Simulation summary

Compound	Case	Theory	Remark	Result
Si(100)-(2×1) slab fully Cl-capped at the dimers, one Cl per dimer atom	etch step Cl2(g) → Cl (held as an anion, near the surface but with no covalent bond to it) + Cl (on the site's own Si and its neighbour Si), with the surface's Si-Si (the named bond) parted (the first reaction of Cl2 near the Si-Si dimer bond of (*Si)2(*SiCl)SiCl), periodic surface cell, 1.18 nm² in area	transition-state theory on rev-vdW-DF2//r2SCAN+rVV10	r2SCAN+rVV10 missed its lab check on barriers; another bond may react more easily	log10 of the rate per empty site in s⁻¹ for gas-phase reactant at 1 Torr crossing the barrier at 25 °C -5.0; log10 of the rate per empty site in s⁻¹ for gas-phase reactant at 1 Torr crossing the barrier at 250 °C -1.8; log10 of the rate per empty site in s⁻¹ for gas-phase reactant at 1 Torr crossing the barrier at 600 °C 0.1; log10 of the first-order rate constant in s⁻¹ for reaction of the adsorbed reactant at 25 °C 2.3; log10 of the first-order rate constant in s⁻¹ for reaction of the adsorbed reactant at 250 °C 6.2
a-SiO<sub>2</sub> with 4.1 OH/nm²	etch step (*O)2SiF(OH) + H2O(g) → (*O)SiF(OH)2 + *OH (H2O breaking the Si-O back bond), reactant-state bonds at one Si centre: r(Si–F) = 1.59 Å, r(Si–O) = 1.59/1.61/1.63 Å, cell area = 1.45 nm²	transition-state theory on RPBE//r2SCAN+rVV10	r2SCAN+rVV10 missed its lab check on barriers; one patch of a glass that a learned potential made; one site of one small amorphous model; the reference surface relaxed to a lower form; the surface is metastable, as it has a lower form	log10 of the rate per empty site in s⁻¹ for gas-phase reactant at 1 Torr crossing the barrier at 250 °C -10.8; log10 of the rate per empty site in s⁻¹ for gas-phase reactant at 1 Torr crossing the barrier at 600 °C -5.6; log10 of the first-order rate constant in s⁻¹ for reaction of the adsorbed reactant at 25 °C -13.7; log10 of the first-order rate constant in s⁻¹ for reaction of the adsorbed reactant at 250 °C -2.7